First-principles data

formula  space group  case  functional  remark  result
monoclinic HfO2  No. 14  boron incorporated on the oxygen sublattice (B_O), on the 4e site with 3 Hf + 1 O neighbours at a mean 2.19 Å  r2SCAN with HSE06 band edges  such peaks were too low in GaN  free-to-bound emission peak (radiative electron capture, initial q = +4) 1.21 eV
Sc-doped wurtzite GaN with Sc on 41.7% of cation sites  -  (0001) film at -2% biaxial strain, one quasi-random Ga28Sc20N48 cell, lowest unconstrained path found for polarization reversal in 48 formula units  PBEsol  not checked against measurements  activation barrier for ferroelectric switching 71.8 meV per formula unit
the gas-phase dissociative ionization e⁻ + CHFCl → CFCl + H⁺ + 2 e⁻  -  -  PBE0-D3(BJ)//ωB97X-D3(BJ)  not checked against measurements  thermodynamic threshold (T = 0 K) 17.02 eV
otherwise adsorbate-free Si(001)-(2×1)  -  reaction Si2H5* → SiH2* + SiH3* (decomposition of an adsorbed fragment; the group's SiH3 moves to a surface Si atom that is three or more bonds from its site, and its Si atom bonds to a surface Si atom that is two bonds from its site) at the two atoms of one dimer (Si-Si2H5 and Si-H), 2.36 nm² cell  HSE06-D3(BJ)//r2SCAN+rVV10  not checked against measurements; a state with two lone dangling bonds may have a lower, spin-polarized form; other bonds change too  ΔrE -0.63 eV